Calculated properties

Task: estimate the r2SCAN+rVV10 result for C<sub>4</sub>H<sub>6</sub>N<sub>6</sub>S<sub>3</sub> in C2/c, monoclinic.
Answer: computed E<sub>g</sub> 2.06 eV

Q: What does DFT (r2SCAN) give for potassium hexafluoroiridate(V) (KIrF<sub>6</sub>) in R-3m, rhombohedral?
A: The largest atomic spin magnetic moment is 1.318 Bohr magnetons.

Q: What does AM05 give for BaCuSO in Pmmm?
A: The average DOS within approximately ±0.2 eV of the Fermi level is 0.436 states/eV per atom, the mean carrier speed at the Fermi energy is 4.210 10⁵ m/s, the Hill-averaged shear modulus G<sub>H</sub> is 24.11 GPa, the polycrystalline Young's modulus (Hill) is 64.82 GPa, the VRH Poisson's ratio is 0.345 and the v<sub>L</sub> (polycrystal) is 4.427 km s⁻¹.

Q: What does r2SCAN+rVV10 give for C<sub>3</sub>H<sub>5</sub>AuClN in P2<sub>1</sub>/m, monoclinic (at 4 GPa)?
A: The computed E<sub>g</sub> is 3.29 eV.

Q: What does r2SCANh give for Ba<sub>2</sub>Br<sub>2</sub>MgS<sub>2</sub> in I4/mmm, tetragonal (+1.2% biaxial strain in the (001) plane)?
A: The computed E<sub>g</sub> is 3.66 eV.

Q: What does vdW-DF2 give for VO2 in Fm-3m (on the lattice of WO2)?
A: The magnetic moment is 0.33 Bohr magnetons per atom.

Q: What does DFT (r2SCAN) give for Cd<sub>3</sub>Hg<sub>2</sub>SSe<sub>4</sub> in R3m, rhombohedral?
A: The formation energy from the elements is -0.55 eV/atom.

Task: estimate the DFT (r2SCAN) result for VRuCoNi in Pmmm (on the lattice of VRuCoPt) (remark: doubtful).
Answer: average DOS within approximately ±0.2 eV of the Fermi level 0.616 states/eV per atom, mean carrier speed at the Fermi energy 3.551 10⁵ m/s, spin polarization P close to the Fermi level -49.51 %, Hill-averaged shear modulus G<sub>H</sub> 92.34 GPa, polycrystalline Young's modulus (Hill) 228.9 GPa and largest atomic spin magnetic moment 1.832 Bohr magnetons

Task: estimate the MACE-MPA-0 (machine-learned potential) result for CdNi<sub>2</sub> intermetallic in Pnma, orthorhombic.
Answer: formation energy from the elements 0.13 eV/atom

Task: estimate the vdW-DF result for Zr2RuSi2 in Immm.
Answer: average DOS within approximately ±0.2 eV of the Fermi level 0.585 states/eV per atom

Q: What does rVV10 give for C<sub>24</sub>H<sub>20</sub>Si in P-42<sub>1</sub>c, tetragonal (+0.5% biaxial strain in the (110) plane) (remark: doubtful: the cell isn't fully relaxed)?
A: The effective mass of electrons is 1.75 mₑ.

Task: estimate the PET-MAD-S 1.6 (machine-learned potential) result for BeCd<sub>5</sub>SSe<sub>5</sub> in P3m1, trigonal.
Answer: average volume per atom 26.4 Å^3/atom

Task: estimate the MS0 result for V<sub>2</sub>Cr<sub>3</sub>Ru intermetallic in R-3m, rhombohedral.
Answer: average volume per atom 12.8 Å^3/atom

Task: estimate the DD-PBE0 result for ClFH<sub>8</sub>N<sub>2</sub> in F-43m, cubic (at 7.5 GPa).
Answer: computed lowest direct band-gap energy E<sub>dir</sub> 9.893 eV

Task: estimate the WC result for Hg<sub>3</sub>I<sub>3</sub>P in Pm, monoclinic (on the lattice of Hg3AsI3).
Answer: effective mass of electrons 0.09 mₑ

Task: estimate the hybrid DFT (HSE06) result for CrS in P63/mmc (+1.2% biaxial strain in the (0001) plane).
Answer: computed E<sub>g</sub> 0.00 eV